Compound, Space group, Method, Result
t-BaSnF4, -, r2SCAN+rVV10, mean phonon frequency (Ba) 100 cm-1; mean phonon frequency (Sn) 133 cm-1; mean phonon frequency (F) 235 cm-1
PbFCl-type SrBrF, -, DFT (r2SCAN), mean phonon frequency (Sr) 124 cm-1; mean phonon frequency (Br) 99 cm-1; mean phonon frequency (F) 247 cm-1
Y3AlO6, "R-3, rhombohedral", DFT (r2SCAN), mean phonon frequency (Y) 207 cm-1; mean phonon frequency (Al) 372 cm-1; mean phonon frequency (O) 425 cm-1
CuGeO3, C2/m, r2SCAN+rVV10, mean phonon frequency (Cu) 206 cm-1; mean phonon frequency (Ge) 287 cm-1; mean phonon frequency (O) 490 cm-1